Computed values

An O atom (bonded to 2 In and 1 Zn; 3.21 Å from the defect) at an O vacancy holding one H (charge +1; as H on metal; the missing O was bonded to 3 In; nearest metals In at 2.0 Å, In at 2.0 Å, In at 2.2 Å, Ga at 3.5 Å and Zn at 3.7 Å) in amorphous In-Ga-Zn oxide (In:Ga:Zn = 3:1:2) was studied in HSE06 on r2SCAN geometries (remark: such values missed their lab check; a learned potential made the glass), where its ¹⁷O NMR quadrupolar coupling parameter C_Q equals 3.57 MHz.
An O atom (bonded to 3 Ga and 1 Zn; 3.79 Å from the defect) at interstitial H (charge +1; as a hydroxyl; nearest metals Ga at 2.4 Å, Ga at 2.6 Å, Ga at 2.6 Å, Ga at 2.8 Å and Ga at 3.4 Å) in amorphous Ga-Zn mixed oxide with a molar Ga-to-Zn ratio of 5:1 was studied in LAK on r2SCAN geometries (remark: such values missed their lab check; a learned potential made the glass; includes a lasting rearrangement of the glass), where its ¹⁷O NMR quadrupolar coupling parameter C_Q equals -3.74 MHz.
Within r2SCAN meta-GGA, an O atom (bonded to 2 In and 1 Ga; 2.81 Å from the defect) at an O vacancy (charge +2; the missing O was bonded to 1 In and 3 Ga; nearest metals In at 2.0 Å, Ga at 2.3 Å, Ga at 2.5 Å, Ga at 2.6 Å and Ga at 2.9 Å) in amorphous In-Ga oxide (In:Ga = 1:1) (remark: such values missed their lab check; a learned potential made the glass) is found to have a ¹⁷O NMR quadrupolar coupling parameter C_Q of 6.04 MHz and an electric-field-gradient (EFG) asymmetry η of 0.11.
An O atom (neighbours Zn at 1.97 Å (which has 4 O), Zn at 1.98 Å (4 O), In at 2.09 Å (5 O), Zn at 2.37 Å (4 O); 2.52 Å from the defect) at an O vacancy holding one H (charge +1; as H on metal; the missing O was bonded to 1 In and 3 Zn; nearest metals Zn at 1.9 Å, Zn at 2.0 Å, In at 2.3 Å, Zn at 2.4 Å and Zn at 3.1 Å) in amorphous In-Zn mixed oxide with a molar In-to-Zn ratio of 1:3 was studied in HSE06 on r2SCAN geometries (remark: such values missed their lab check; a learned potential made the glass), where its ¹⁷O NMR quadrupolar coupling parameter C_Q equals 4.00 MHz and its electric-field-gradient (EFG) asymmetry η equals 0.71.
An O atom (bonded to 2 In and 1 Ga; to 3 In and 1 Ga without the defect; 2.88 Å from the defect) at interstitial H (charge -1; as a hydroxyl; nearest metals Zn at 2.4 Å, Ga at 2.4 Å, Ga at 2.5 Å, Ga at 2.6 Å and In at 2.7 Å) in low-density a-InGaZnO<sub>4</sub> (ρ = 5.53 g/cm³) was studied in HSE06 on r2SCAN geometries (remark: such values missed their lab check; a learned potential made the glass; metals trap two of the electrons, and in HSE06 such forms are almost never as stable as charge +1; includes a lasting rearrangement of the glass), where its ¹⁷O NMR quadrupolar coupling parameter C_Q equals 4.47 MHz.
Within HSE06 on r2SCAN geometries, an O atom (bonded to 3 Ga; 3.40 Å from the defect) at interstitial H (charge -1; as H on metal; nearest metals Ga at 1.5 Å, Ga at 2.9 Å, Ga at 2.9 Å, Ga at 3.0 Å and Ga at 3.3 Å) in amorphous Ga<sub>2</sub>O<sub>3</sub> (remark: such values missed their lab check; a learned potential made the glass; usually not the lowest form at this charge) is found to have a ¹⁷O NMR quadrupolar coupling parameter C_Q of 6.15 MHz.
An O atom (bonded to 3 In and 1 Ga; 3.01 Å from the defect) at an O vacancy holding one H (charge +1; as H on metal; the missing O was bonded to 3 In; nearest metals In at 2.0 Å, In at 2.1 Å, In at 2.2 Å, In at 3.2 Å and Ga at 3.6 Å) in amorphous InGaZnO_x (In/Ga/Zn molar ratio 3/1/1) was studied in LAK on r2SCAN geometries (remark: such values missed their lab check; a learned potential made the glass), where its ¹⁷O NMR quadrupolar coupling parameter C_Q equals -2.74 MHz.
Within HSE06 on r2SCAN geometries, an O atom (bonded to 2 In and 1 Ga at 1.81 to 2.09 Å) in amorphous In-Ga mixed oxide with a molar In-to-Ga ratio of 3:1 (defect-free, quenched sample 1) (remark: such values missed their lab check; a learned potential made the glass) is found to have a ¹⁷O NMR quadrupolar coupling parameter C_Q of 5.90 MHz.
An O atom (bonded to 2 In, 1 Ga and 1 Zn; 3.86 Å from the defect) at interstitial H (charge -1; as a hydroxyl; nearest metals Ga at 2.4 Å, In at 2.6 Å, In at 2.6 Å, In at 2.6 Å and In at 2.9 Å) in amorphous InGaZnO_x (In/Ga/Zn molar ratio 2/2/1) was studied in r2SCAN meta-GGA (remark: such values missed their lab check; a learned potential made the glass; it may ionize in a larger cell; metals trap two of the electrons, and in HSE06 such forms are almost never as stable as charge +1), where its ¹⁷O NMR quadrupolar coupling parameter C_Q equals 2.08 MHz and its electric-field-gradient (EFG) asymmetry η equals 0.49.
Within HSE06 on r2SCAN geometries, an O atom (bonded to 3 In; to 4 In without the defect; 2.87 Å from the defect) at an O vacancy (charge +2; the missing O was bonded to 2 In and 2 Zn; nearest metals In at 2.2 Å, Zn at 2.3 Å, Zn at 2.4 Å, In at 2.5 Å and In at 3.4 Å) in amorphous In-Ga-Zn oxide (In:Ga:Zn = 4:2:3) (remark: such values missed their lab check; a learned potential made the glass) is found to have a ¹⁷O NMR quadrupolar coupling parameter C_Q of 4.40 MHz.
Within LAK on r2SCAN geometries, an O atom (bonded to 1 Ga and 2 Zn at 1.82 to 1.93 Å) in amorphous In-Ga-Zn oxide (In:Ga:Zn = 1:1:2) (defect-free, quenched sample 2) (remark: such values missed their lab check; a learned potential made the glass) is found to have a ¹⁷O NMR quadrupolar coupling parameter C_Q of 3.31 MHz.
An O atom (bonded to 2 In, 1 Ga and 1 Zn at 1.89 to 2.44 Å) in amorphous InGaZnO_x (In/Ga/Zn molar ratio 5/1/6) (defect-free, quenched sample 1) was studied in r2SCAN with semicore states (remark: such values missed their lab check; a learned potential made the glass), where its ¹⁷O NMR quadrupolar coupling parameter C_Q equals -2.92 MHz.
An O atom (bonded to 3 In and 1 Zn at 2.12 to 2.35 Å) in amorphous In-Zn mixed oxide with a molar In-to-Zn ratio of 1:1 (defect-free, quenched sample 3) was studied in HSE06 on r2SCAN geometries (remark: such values missed their lab check; a learned potential made the glass), where its ¹⁷O NMR quadrupolar coupling parameter C_Q equals 3.86 MHz.
Within r2SCAN with semicore states, an O atom (bonded to 2 In and 2 Ga at 1.92 to 2.23 Å) in amorphous In-Ga mixed oxide with a molar In-to-Ga ratio of 1:2 (defect-free, quenched sample 2) (remark: such values missed their lab check; a learned potential made the glass) is found to have a ¹⁷O NMR quadrupolar coupling parameter C_Q of 1.45 MHz.
Within r2SCAN meta-GGA, an O atom (bonded to 1 Ga and 3 Zn at 1.89 to 2.06 Å) in amorphous Ga-Zn mixed oxide with a molar Ga-to-Zn ratio of 1:5 (defect-free, quenched sample 2) (remark: such values missed their lab check; a learned potential made the glass) is found to have a ¹⁷O NMR quadrupolar coupling parameter C_Q of 2.19 MHz and an electric-field-gradient (EFG) asymmetry η of 0.70.
An O atom (of a hydroxyl; neighbours Zn at 2.01 Å (which has 4 O), In at 2.17 Å (5 O), In at 2.30 Å (6 O); H at 1.002 Å; 1.0 Å from the defect) at interstitial H (charge +1; as a hydroxyl; nearest metals Zn at 2.2 Å, Ga at 2.5 Å, In at 2.7 Å, In at 2.7 Å and In at 2.7 Å) in amorphous InGaZnO_x (In/Ga/Zn molar ratio 5/1/3) was studied in HSE06 on r2SCAN geometries (remark: such values missed their lab check; a learned potential made the glass; the structure isn't a minimum in HSE06), where its ¹⁷O NMR quadrupolar coupling parameter C_Q equals -3.91 MHz and its electric-field-gradient (EFG) asymmetry η equals 0.76.
Within r2SCAN meta-GGA, an O atom (bonded to 2 In, 1 Ga and 1 Zn; 3.35 Å from the defect) at interstitial H (charge -1; as a hydroxyl; nearest metals Zn at 2.6 Å, Ga at 2.6 Å, Ga at 2.7 Å, In at 3.3 Å and In at 3.3 Å) in amorphous InGaZnO_x (In/Ga/Zn molar ratio 1/3/2) (remark: such values missed their lab check; a learned potential made the glass; metals trap two of the electrons, and in HSE06 such forms are almost never as stable as charge +1) is found to have a ¹⁷O NMR quadrupolar coupling parameter C_Q of 4.08 MHz and an electric-field-gradient (EFG) asymmetry η of 0.05.
Within HSE06 on r2SCAN geometries, an O atom (bonded to 4 In at 2.08 to 2.40 Å) in amorphous In<sub>2</sub>O<sub>3</sub> (defect-free, quenched sample 1) (remark: such values missed their lab check; a learned potential made the glass) is found to have a ¹⁷O NMR quadrupolar coupling parameter C_Q of 4.21 MHz.
Within LAK on r2SCAN geometries, an O atom (bonded to 1 In, 1 Ga and 1 Zn; 3.01 Å from the defect) at an O vacancy holding one H (charge +1; as H on metal; the missing O was bonded to 2 In and 2 Zn; nearest metals Zn at 1.8 Å, Zn at 1.9 Å, In at 2.2 Å, In at 2.6 Å and Ga at 3.4 Å) in amorphous InGaZnO_x (In/Ga/Zn molar ratio 2/1/2) (remark: such values missed their lab check; a learned potential made the glass) is found to have a ¹⁷O NMR quadrupolar coupling parameter C_Q of 4.36 MHz.
An O atom (bonded to 1 Ga and 2 Zn; 3.87 Å from the defect) at interstitial H (charge +1; as a hydroxyl; nearest metals Ga at 2.4 Å, Zn at 2.4 Å, Zn at 2.6 Å, Ga at 3.2 Å and Zn at 3.4 Å) in amorphous InGaZnO_x (In/Ga/Zn molar ratio 1/3/6) was studied in r2SCAN meta-GGA (remark: such values missed their lab check; a learned potential made the glass), where its ¹⁷O NMR quadrupolar coupling parameter C_Q equals 4.05 MHz and its electric-field-gradient (EFG) asymmetry η equals 0.59.
An O atom (bonded to 2 In, 1 Ga and 1 Zn; 2.98 Å from the defect) at an O vacancy (charge +2; the missing O was bonded to 3 In and 1 Zn; nearest metals Zn at 2.1 Å, In at 2.2 Å, In at 2.8 Å, In at 2.9 Å and Ga at 3.1 Å) in amorphous InGaZnO_x (In/Ga/Zn molar ratio 2/1/1) was studied in HSE06 on r2SCAN geometries (remark: such values missed their lab check; a learned potential made the glass; includes a lasting rearrangement of the glass), where its ¹⁷O NMR quadrupolar coupling parameter C_Q equals 2.13 MHz.
An O atom (bonded to 4 In; 3.31 Å from the defect) at interstitial H (charge -1; as a hydroxyl; nearest metals In at 2.6 Å, In at 2.6 Å, In at 2.6 Å, In at 2.7 Å and In at 3.4 Å) in amorphous InGaZnO_x (In/Ga/Zn molar ratio 10/1/1) was studied in HSE06 on r2SCAN geometries (remark: such values missed their lab check; a learned potential made the glass; it may ionize in a larger cell; metals trap two of the electrons, and in HSE06 such forms are almost never as stable as charge +1), where its ¹⁷O NMR quadrupolar coupling parameter C_Q equals 2.58 MHz.